{"formula": "amorphous phase of In-Ga-Zn-O with 1:4:1 cation stoichiometry", "case": "O atom (neighbours Ga at 1.82 Å (which has 4 O), Ga at 1.87 Å (4 O), Ga at 1.99 Å (5 O)), defect-free quenched configuration #1, spectral broadening 1 eV, measured ZnO peak used as the energy calibration standard", "xc": "r2SCAN with half a core hole", "remark": "such values missed their lab check; a learned potential made the glass", "onset of the O K-edge absorption (where the cross-section reaches 0.25 Mb) [eV]": 532.91, "centroid of the O K-edge absorption (over 528 to 548 eV) [eV]": 539.48, "peak energy of the O K-edge absorption (1st of 2 peaks) [eV]": 535.2, "peak energy of the O K-edge absorption (2nd of 2 peaks) [eV]": 539.9}
{"formula": "low-density a-InGaZnO₄ model with ρ = 4.75 g·cm⁻³", "case": "O atom (neighbours Ga at 1.80 Å (which has 4 O), Zn at 1.95 Å (4 O), In at 2.13 Å (5 O)), defect-free quenched configuration #7, spectral broadening 1 eV, measured ZnO peak used as the energy calibration standard", "xc": "LAK with a full core hole on r2SCAN geometries", "remark": "such values missed their lab check; a learned potential made the glass", "onset of the O K-edge absorption (where the cross-section reaches 0.25 Mb) [eV]": 531.80, "centroid of the O K-edge absorption (over 528 to 548 eV) [eV]": 538.44, "peak energy of the O K-edge absorption (1st of 2 peaks) [eV]": 534.0, "peak energy of the O K-edge absorption (2nd of 2 peaks) [eV]": 541.9}
{"formula": "amorphous In-Ga-Zn oxide (In:Ga:Zn = 2:1:1)", "case": "O atom (neighbours Ga at 1.85 Å (which has 4 O), Zn at 1.99 Å (4 O), In at 2.07 Å (4 O); 2.1 Å from the defect) at an O vacancy (charge +2; the missing O was bonded to 2 In and 1 Zn; nearest metals In at 2.5 Å, In at 2.5 Å, Zn at 2.6 Å, Ga at 2.7 Å and Ga at 3.4 Å), 1 eV broadening, energy scale calibrated to ZnO's measured peak", "xc": "r2SCAN with a full core hole", "remark": "such values missed their lab check; a learned potential made the glass", "onset of the O K-edge absorption (where the cross-section reaches 0.25 Mb) [eV]": 531.91, "centroid of the O K-edge absorption (over 528 to 548 eV) [eV]": 538.72, "peak energy of the O K-edge absorption (1st of 3 peaks) [eV]": 533.8, "peak energy of the O K-edge absorption (2nd of 3 peaks) [eV]": 542.6, "peak energy of the O K-edge absorption (3rd of 3 peaks) [eV]": 545.8}
{"formula": "amorphous phase of In-Ga-Zn-O with 2:3:1 cation stoichiometry", "case": "O atom (neighbours Ga at 1.83 Å (which has 4 O), Ga at 1.99 Å (5 O), In at 2.18 Å (6 O)), defect-free quenched configuration #7, spectral broadening 1 eV, measured ZnO peak used as the energy calibration standard", "xc": "r2SCAN with half a core hole", "remark": "such values missed their lab check; a learned potential made the glass", "onset of the O K-edge absorption (where the cross-section reaches 0.25 Mb) [eV]": 531.99, "centroid of the O K-edge absorption (over 528 to 548 eV) [eV]": 539.04, "peak energy of the O K-edge absorption (1st of 3 peaks) [eV]": 534.6, "peak energy of the O K-edge absorption (2nd of 3 peaks) [eV]": 540.1, "peak energy of the O K-edge absorption (3rd of 3 peaks) [eV]": 546.0}
{"formula": "amorphous Ga-Zn-O with Ga:Zn = 5:1", "case": "O atom (neighbours Ga at 1.87 Å (which has 4 O), Ga at 1.87 Å (4 O), Ga at 1.92 Å (4 O)), defect-free quenched configuration #8, spectral broadening 1 eV, measured ZnO peak used as the energy calibration standard", "xc": "r2SCAN with half a core hole", "remark": "such values missed their lab check; a learned potential made the glass", "onset of the O K-edge absorption (where the cross-section reaches 0.25 Mb) [eV]": 533.78, "centroid of the O K-edge absorption (over 528 to 548 eV) [eV]": 539.05, "peak energy of the O K-edge absorption (the only peak) [eV]": 536.5}
{"formula": "amorphous phase of In-Ga-Zn-O with 1:1:2 cation stoichiometry", "case": "O atom (neighbours Ga at 1.89 Å (which has 5 O), Zn at 2.05 Å (4 O), Zn at 2.15 Å (4 O), In at 2.16 Å (5 O)), defect-free quenched configuration #5, spectral broadening 1 eV, measured ZnO peak used as the energy calibration standard", "xc": "r2SCAN with half a core hole", "remark": "such values missed their lab check; a learned potential made the glass", "onset of the O K-edge absorption (where the cross-section reaches 0.25 Mb) [eV]": 532.25, "centroid of the O K-edge absorption (over 528 to 548 eV) [eV]": 538.47, "peak energy of the O K-edge absorption (1st of 2 peaks) [eV]": 534.5, "peak energy of the O K-edge absorption (2nd of 2 peaks) [eV]": 539.1}
{"formula": "amorphous In-Zn-O with In:Zn = 1:3", "case": "O atom (neighbours Zn at 1.90 Å (which has 4 O), In at 2.10 Å (5 O), In at 2.12 Å (6 O)), defect-free quenched configuration #5, spectral broadening 1 eV, measured ZnO peak used as the energy calibration standard", "xc": "r2SCAN with half a core hole", "remark": "such values missed their lab check; a learned potential made the glass", "onset of the O K-edge absorption (where the cross-section reaches 0.25 Mb) [eV]": 531.26, "centroid of the O K-edge absorption (over 528 to 548 eV) [eV]": 538.64, "peak energy of the O K-edge absorption (1st of 3 peaks) [eV]": 534.2, "peak energy of the O K-edge absorption (2nd of 3 peaks) [eV]": 538.7, "peak energy of the O K-edge absorption (3rd of 3 peaks) [eV]": 544.9}
{"formula": "amorphous In-Zn-O with In:Zn = 2:1", "case": "O atom (neighbours Zn at 1.95 Å (which has 4 O), Zn at 1.99 Å (4 O), In at 2.14 Å (5 O), In at 2.52 Å (6 O); 3.9 Å from the defect) at an O vacancy (charge +2; the missing O was bonded to 4 In; nearest metals In at 2.3 Å, In at 2.4 Å, In at 2.5 Å, In at 2.8 Å and Zn at 3.4 Å), broadening = 1 eV, energy calibrated to expt. ZnO peak", "xc": "LAK with a full core hole on r2SCAN geometries", "remark": "such values missed their lab check; a learned potential made the glass", "onset of the O K-edge absorption (where the cross-section reaches 0.25 Mb) [eV]": 531.30, "centroid of the O K-edge absorption (over 528 to 548 eV) [eV]": 538.34, "peak energy of the O K-edge absorption (1st of 4 peaks) [eV]": 533.0, "peak energy of the O K-edge absorption (2nd of 4 peaks) [eV]": 536.6, "peak energy of the O K-edge absorption (3rd of 4 peaks) [eV]": 538.1, "peak energy of the O K-edge absorption (4th of 4 peaks) [eV]": 543.4}